Compound, Space group, System, Functional, Remark, Result
added Ni atom in a-La₂O₃, -, "charge state +2, EF at midgap, averaged over the lowest-energy site of each cell", DD-PBE0 on r²SCAN geometries, not checked against measurements; a learned potential made the glass; the glass settled further in some cells, solution energy relative to a free Ni atom -3.73 eV
added Ir atom in a-La₂Si₂O₇, -, "defect charge 0, energetically preferred site of each cell, arithmetic mean over cells", r2SCAN meta-GGA, not checked against measurements; a learned potential made the glass, incorporation energy with respect to bulk Ir 3.25 eV; solution energy relative to a free Ir atom -3.85 eV
NiSi₂ (nickel disilicide), Fm3̄m, Cu(Ni), optB86b-vdW on r²SCAN geometries, not checked against measurements, "Cu impurity formation energy, referenced to bulk Cu and bulk Ni 1.82 eV"
IrSi (iridium monosilicide), Pnma, "Cu(Si), rich limits from the elemental reference phases or the onset of spontaneous vacancy formation, neglecting secondary compound phases", PBEsol on r²SCAN geometries, not checked against measurements, "solution energy of Cu under Ir-rich conditions, relative to bulk Cu 1.18 eV; solution energy of Cu under Si-rich conditions, relative to bulk Cu 2.63 eV"
Pd₂Si (palladium silicide), P6̄2m, "Mo(Pd), most favorable crystallographically distinct site", optB86b-vdW on r²SCAN geometries, not checked against measurements, "Mo impurity formation energy, referenced to bulk Mo and bulk Pd 1.75 eV"
Ti2N, No. 136, "substitutional K impurity at the Ti site, chemical potentials bounded by the elemental phases or spontaneous vacancy formation, competing compounds not considered", PBEsol on r²SCAN geometries, not checked against measurements, "solution energy of K under Ti-rich conditions, relative to bulk K 6.84 eV; solution energy of K under N-rich conditions, relative to bulk K 4.63 eV"
added In atom in a-WSi₂, -, "relaxed from the largest voids, site-averaged", r2SCAN meta-GGA, not checked against measurements; a learned potential made the glass, incorporation energy with respect to bulk In 1.24 eV
ZrSi2, Cmcm, interstitial Sb, r2SCAN meta-GGA, not checked against measurements; it pushes an atom of Si off its site, heat of solution of Sb from bulk antimony 4.13 eV
non-crystalline Na₂Si₂O₅, -, "one Ar atom, most stable site in a single supercell, center 2.63 Å from the nearest unperturbed host atom, shortest guest–host distance d(Ar–Na) = 2.80 Å", rev-vdW-DF2 on r²SCAN+rVV10 geometries, not checked against measurements; a learned potential made the glass, "insertion energy (from the gas phase, negative when bound) 0.20 eV"
Ni2Al3, P-3m1, "Sb on Al's site, the lowest of the inequivalent sites", RPBE on r²SCAN geometries, not checked against measurements, "Sb impurity formation energy, referenced to bulk Sb and bulk Al 0.88 eV"
AlSc, Pm3̄m, "Nb(Al), rich limits from the elemental reference phases or the onset of spontaneous vacancy formation, neglecting secondary compound phases", optB86b-vdW on r²SCAN geometries, not checked against measurements, "solution energy of Nb under Sc-rich conditions, relative to bulk Nb -0.60 eV; solution energy of Nb under Al-rich conditions, relative to bulk Nb 0.35 eV"
PtAl₂ (platinum dialuminide), Fm3̄m, W(Al), RPBE on r²SCAN geometries, not checked against measurements, "W impurity formation energy, referenced to bulk W and bulk Al 2.58 eV"
NbB₂ (niobium diboride), P6/mmm, Ir(B), PBEsol on r²SCAN geometries, not checked against measurements, "Ir impurity formation energy, referenced to bulk Ir and bulk B 2.47 eV"
added Rh atom in a-GeSe, -, "charge state +3, EF at midgap, averaged over the lowest-energy site of each cell", HSE06 on r²SCAN geometries, not checked against measurements; a learned potential made the glass, solution energy relative to a free Rh atom -4.86 eV
HfN (hafnium nitride), Fm3̄m, Sc(Hf), optB86b-vdW on r²SCAN geometries, not checked against measurements, "Sc impurity formation energy, referenced to bulk Sc and bulk Hf -0.95 eV"
Ti₃SiC₂ (titanium silicon carbide), P6₃/mmc, Pdᵢ, r2SCAN meta-GGA, not checked against measurements, heat of solution of Pd from bulk palladium 0.38 eV
TiSi₂ (titanium disilicide), Cmcm, "Mo(Si), most favorable crystallographically distinct site", PBEsol on r²SCAN geometries, not checked against measurements, "Mo impurity formation energy, referenced to bulk Mo and bulk Si 1.55 eV"
VC (vanadium carbide), Fm3̄m, "O at a vacancy trap on the C sublattice, oxygen absorbed from gaseous O₂ at a site bordered by 6 V, counting the cost of creating the vacancy by moving one C to its elemental phase", r²SCAN+rVV10 on rescaled r²SCAN geometries, "not checked against measurements; run without spin, though r2SCAN would give the crystal moments", dissolution energy neglecting zero-point vibrations -3.48 eV; solution energy with zero-point vibrational energy (ZPVE) evaluated at the r2SCAN level -3.47 eV
W (tungsten), Pm3̄n, Rhᵢ, r2SCAN meta-GGA, not checked against measurements, heat of solution of Rh from bulk rhodium 6.78 eV
Ta2AlC, P63/mmc, "Cl trapped at a vacancy of C, Cl next to 6 Ta and 6 C, including the vacancy's formation, Cl taken from HCl with release of H2, removed C referred to the pure element", r2SCAN meta-GGA, not checked against measurements; a site further from the vacancy may bind it more, dissolution energy neglecting zero-point vibrations 6.44 eV; zero-point-corrected energy of solution ΔE_sol 6.46 eV
WC (tungsten carbide), P6̄m2, "P at a vacancy trap on the C sublattice, P coordination: 6 W + 8 C, vacancy E_f included, P ref.: PH₃ with H₂ evolved, C ref.: pure element", r2SCAN meta-GGA, not checked against measurements, dissolution energy neglecting zero-point vibrations 1.14 eV; zero-point-corrected energy of solution ΔE_sol 0.99 eV
W2C, P-31m, "F trapped at a vacancy of C, the lowest of the inequivalent C sites, F next to 6 W and 1 C, including the vacancy's formation, F taken from F2 gas, removed C referred to the pure element", r²SCAN+rVV10 on rescaled r²SCAN geometries, not checked against measurements, dissolution energy neglecting zero-point vibrations -0.14 eV; solution energy with zero-point vibrational energy (ZPVE) evaluated at the r2SCAN level -0.12 eV
TiB₂ (titanium diboride), P6/mmm, Bi(Ti), optB86b-vdW on r²SCAN geometries, not checked against measurements; may not be converged with the cell's size, "Bi impurity formation energy, referenced to bulk Bi and bulk Ti 10.51 eV"
NbC (niobium carbide), Fm3̄m, Ir(Nb), PBEsol on r²SCAN geometries, not checked against measurements; the ideal crystal is unstable in this method, "Ir impurity formation energy, referenced to bulk Ir and bulk Nb 4.15 eV"
V₂AlC (vanadium aluminum carbide), P6₃/mmc, "N at a vacancy trap on the Al sublattice, relative to the vacancy-free host, N adjacent to 2 Al and 2 V, NH₃ as N source and H₂ as by-product, pure Al as reservoir for the removed Al", r2SCAN meta-GGA, not checked against measurements, dissolution energy neglecting zero-point vibrations 3.02 eV; zero-point-corrected energy of solution ΔE_sol 2.59 eV
added Rh atom in a-Sc₂O₃, -, "charge state -1, EF at midgap, averaged over the lowest-energy site of each cell", r2SCAN meta-GGA, not checked against measurements; a learned potential made the glass; the glass settled further in some cells, incorporation energy with respect to bulk Rh 3.09 eV; solution energy relative to a free Rh atom -2.31 eV
RuTi, Pm-3m, "Rh on Ru's site, rich limits set by the pure elements or spontaneous vacancies, ignoring other compounds", RPBE on r²SCAN geometries, not checked against measurements, "solution energy of Rh under Ru-rich conditions, relative to bulk Rh -0.06 eV; solution energy of Rh under Ti-rich conditions, relative to bulk Rh -1.54 eV"
added La atom in a-Ru₄₆W₂₈N₂₆, -, "relaxed from the largest voids, site-averaged", RPBE on r²SCAN geometries, "not checked against measurements; a learned potential made the glass; an estimate, as the glass settled further at some sites", incorporation energy with respect to bulk La -1.70 eV
MoP, P-6m2, interstitial Pt, r2SCAN meta-GGA, not checked against measurements, heat of solution of Pt from bulk platinum 5.52 eV
Nb₂N (diniobium nitride), P3̄1m, "Au(Nb), rich limits from the elemental reference phases or the onset of spontaneous vacancy formation, neglecting secondary compound phases", PBEsol on r²SCAN geometries, not checked against measurements, "solution energy of Au under Nb-rich conditions, relative to bulk Au 3.28 eV; solution energy of Au under N-rich conditions, relative to bulk Au 1.67 eV"
NbAl₃ (niobium trialuminide), I4/mmm, "Ag(Nb), rich limits from the elemental reference phases or the onset of spontaneous vacancy formation, neglecting secondary compound phases", r2SCAN meta-GGA, not checked against measurements, "solution energy of Ag under Nb-rich conditions, relative to bulk Ag 2.78 eV; solution energy of Ag under Al-rich conditions, relative to bulk Ag 0.85 eV"
non-crystalline GeS₂, -, "one HCl molecule, most stable site in a single supercell, center 3.18 Å from the nearest unperturbed host atom, shortest guest–host distance d(H–S) = 2.30 Å", rev-vdW-DF2 on r²SCAN+rVV10 geometries, "not checked against measurements; a learned potential made the glass; for the intact gas, which may also react with the glass", "insertion energy (from the gas phase, negative when bound) -0.43 eV"